First-principles data

According to r2SCAN+rVV10//rev-vdW-DF2, Ni(acac)2 adsorbed on Al/Ni-terminated NiAl(110) precovered with 1.2 acac per nm² (1.64 nm² cell, acac: acetylacetonate) (remark: the same calculation in rev-vdW-DF2 missed its lab check on clean surfaces) has a ΔE_ads (negative for stable adsorption) of -2.33 eV and a change in adsorption energy relative to the clean surface (positive = weaker binding) of 0.02 eV.
According to r2SCAN+rVV10, the reaction O(surface) + 2 HCl(g) → 2 Cl(surface) + H2O(g) on initially clean α-Al2O3(0001) surface with 5.1 O atoms per nm² each replaced by 2 Cl (1.37 nm² supercell) (remark: not checked against measurements; a rebuilt layer, which a real surface needn't reach) has a mean differential reaction energy over the range from zero to this coverage of -0.90 eV and an average ΔE of reaction over the coverage range from 2.9 per nm² to the present coverage of -0.10 eV.
According to r2SCAN+rVV10, the reaction O-H* + MoO2Cl2 → O-MoO2Cl* + HCl (first ligand exchange) on amorphous HfO2 with 6.7 OH per nm² (1.19 nm² cell) (remark: not checked against measurements; one patch of a glass that a learned potential made) has an energy of adsorption before reaction, with negative values for bound states of -1.92 eV and a reaction energy from separated reactants to separated products, best site found of -1.22 eV.
At the DFT (PBEsol) level, Ta_4 supported on bare W2N(001) with the tetragonal β-Mo2N structure (prior to any reaction with the substrate) (remark: the same calculation in r2SCAN+rVV10 missed its lab check; rests on an intact structure that is metastable against reacting with the surface; the surface is metastable, as it has a lower form) shows an energy of the heaped or upright form less the flat-lying form of 2.83 eV.
At the r2SCAN+rVV10 level, polar orthorhombic (Pca21) ZrO2 with La on 6.25% of the cation sites and F on 3.12% of the anion sites (stress-free, one quasi-random Zr30La2O62F2 cell, single domain, axis 1 the long one and 3 along the polarization as counted from fluorite) (remark: not checked against measurements) shows an elastic modulus C44 of 81 GPa, an elastic modulus C55 of 77 GPa and an elastic modulus C66 of 111 GPa.
According to DLPNO-CCSD(T)/CBS//B3LYP-D4 plus ωB97M-V/SMD solvation, the aqueous cleavage of the Si-N bond of Si(NH2)2(OH)-NHSiH3 (a cluster model of silicon nitride) by HCl (3 further explicit waters, etchant at 1 mol/L, its parts already together, associative path) (remark: this method missed its lab check; probably overstates the barrier, as another protonated group would leave first; ωB97M-V's Si-N barriers are far below those from measured etch rates) has an activation free energy at 25 °C (largest rise from the reactants or any earlier minimum) of 110.6 kJ/mol and a common logarithm of the transition-state theory (TST) rate per bond per second with 1 molar pre-associated etchant at 25 °C of -6.6.
According to PBE0-D3(BJ)//ωB97X-D3(BJ), the gas-phase dissociative electron attachment e⁻ + Nb(NtBu)(NEt2) → Nb(NtBu)⁻ + NEt2 (remark: not checked against measurements; a ground state's spin is unsure) has a thermochemical reaction threshold ΔE(0 K) of 2.45 eV.
According to scalar-relativistic r2SCAN, an isolated pair of neutral Be and Na atoms (lowest electronic state found) has an E(next) − E(lowest) for the electron configurations found at R = 0.05 Å of 0.68 eV, an E(next) − E(lowest) for the electron configurations found at R = 0.07 Å of 0.05 eV, an E(next) − E(lowest) for the electron configurations found at R = 0.1 Å of 0.18 eV, an E(next) − E(lowest) for the electron configurations found at R = 0.125 Å of 0.07 eV, an E(next) − E(lowest) for the electron configurations found at R = 0.15 Å of 0.34 eV and an E(next) − E(lowest) for the electron configurations found at R = 0.2 Å of 0.73 eV.
According to ωB97M-V without VV10//ωB97X-D3(BJ), gaseous RhO (name: rhodium monoxide) (remark: not checked against measurements) has a static electronic polarizability (α_xx + α_yy + α_zz)/3 of 5.60 Å^3.
At the hybrid DFT (HSE06) level, O_i near the a-Al2O3/a-InGaZnO4 interface (2.3 Å into the amorphous Al2O3 from interface 1, bonded to 1 Al + 1 In + 1 O at charge +1, bonded to 2 Al + 1 In at charge -2) (remark: one site in one model; includes a wider rearrangement of the stack; not converged with the cell's size; this method missed its lab check) shows an E(0/-2) − E_V, with E_V of amorphous Al2O3 of 1.27 eV and a conduction band minimum of amorphous Al2O3 minus the (0/-2) charge transition level of 4.17 eV.
At the r2SCAN+rVV10 level, Mg+Sn co-substituted rocksalt AlN (cation-site fractions: 4.17% Mg, 4.17% Sn) (zero pressure, one Al44Mg2Sn2N48 SQS) (remark: not checked against measurements) shows a lattice parameter a of 4.074 Å.
At the ωB97M-V//ωB97X-D3(BJ) level, the electron-impact fragmentation of GaH3(PH3) gas into the cation GaH2(PH3)⁺ and the atomic anion H⁻ (remark: not checked against measurements) shows a thermochemical reaction threshold ΔE(0 K) of 8.56 eV.